Simulation summary

oxygen vacancy near the a-Y2O3/a-SiO2 interface, at a depth of 1.7 Å in amorphous Y2O3 from interface 1, 4-fold coordinated by Y
functional: HISS
remark: one site in one model; not converged with the cell's size; a lower structure may be missing; the same calculation in HSE06 missed its lab check
transition level above valence band of amorphous Y2O3 (+2/0): 4.76 eV